- rhombohedral Zr3Al4C6 (space group R-3m, rhombohedral): r²SCAN unscreened plasma frequency 2.5 eV, r.m.s. band velocity at the Fermi level 0.45 ×10⁶ m/s, logarithmic average phonon frequency ω_log 39 meV, λ-weighted rms phonon frequency √⟨ω²⟩ 52 meV, λ⟨(ħω)²⟩ 600 meV², phonon energy ħω where cumulative λ(ω) reaches λ/2 51 meV
- cubic LuIr2 (space group Fd-3m, cubic): PBEsol with spin–orbit coupling unscreened plasma frequency 2.3 eV, r.m.s. band velocity at the Fermi level 0.20 ×10⁶ m/s, logarithmic average phonon frequency ω_log 12 meV, λ-weighted rms phonon frequency √⟨ω²⟩ 14 meV, λ⟨(ħω)²⟩ 99 meV², phonon energy ħω where cumulative λ(ω) reaches λ/2 11 meV
- monoclinic Ti4CN3 (space group P2/c, monoclinic): GGA-PBEsol unscreened plasma frequency 5.5 eV, r.m.s. band velocity at the Fermi level 0.55 ×10⁶ m/s, logarithmic average phonon frequency ω_log 41 meV, λ-weighted rms phonon frequency √⟨ω²⟩ 49 meV, λ⟨(ħω)²⟩ 1200 meV², phonon energy ħω where cumulative λ(ω) reaches λ/2 39 meV
- Fe2Al (space group P-3m1): GGA-PBEsol ħω_p (majority spin) 4.6 eV, majority-spin DOS at EF 0.25 per eV per atom, majority-spin electron–phonon coupling constant λ 0.17, spin-resolved λtr for the majority channel 0.19, minority-spin plasma energy 3.1 eV, density of states at the Fermi energy in the minority spin channel 0.34 per eV per atom
- stage-1 EuC6: GGA-PBEsol plasma frequency per spin channel 3.2 eV, single-spin density of states at the Fermi energy 0.13 per eV per atom, λe-ph (spin-up and spin-down carriers, each) 0.64, transport electron-phonon coupling constant for each spin channel 0.80
- rhombohedral MgRh4Ga3 (space group R-3m, rhombohedral): r²SCAN unscreened plasma frequency 4.7 eV, r.m.s. band velocity at the Fermi level 0.71 ×10⁶ m/s, logarithmic average phonon frequency ω_log 18 meV, λ-weighted rms phonon frequency √⟨ω²⟩ 22 meV, λ⟨(ħω)²⟩ 36 meV², phonon energy ħω where cumulative λ(ω) reaches λ/2 18 meV
- L12 TaRh3: r²SCAN unscreened plasma frequency 5.6 eV, r.m.s. band velocity at the Fermi level 0.62 ×10⁶ m/s, spin-summed density of states at the Fermi energy 0.46 per eV per atom, λep 0.24, transport EPC parameter 0.24, λtr-weighted median phonon energy 21 meV
- orthorhombic ScNi4Si (space group Cmmm, orthorhombic): r²SCAN unscreened plasma frequency 4.6 eV, r.m.s. band velocity at the Fermi level 0.41 ×10⁶ m/s, spin-summed density of states at the Fermi energy 0.60 per eV per atom, λep 0.30, transport EPC parameter 0.29, λtr-weighted median phonon energy 20 meV